freestanding (111)-oriented Hf0.5Zr0.5O2 thin film 6 cation layers thick, cut from the ferroelectric orthorhombic Pca2_1 phase, polar axis c, Hf and Zr in alternate planes, with 1 × (OH⁻ added on the positive face and H⁺ added on the negative face), doped with 1 Ti for Hf per 45 Å² cell, dopants in the outermost cation layer at the polarization's positive face | PBEsol on r²SCAN+rVV10 geometries (remark: the same calculation in r2SCAN+rVV10 missed its lab check) | segregation energy from the film's middle (negative if favorable): -0.354 eV per Ti
M-phase (P21/c) ZrO2 (-111) film with 6 layers of metal ions and vacuum on both sides, with 2 H2O taken up on each face, doped with 1 Ti for Zr per 44 Å² cell, dopants in the second cation layer | LDA on r²SCAN+rVV10 geometries (remark: the same calculation in r2SCAN+rVV10 missed its lab check) | segregation energy from the film's middle (negative if favorable): -0.038 eV per Ti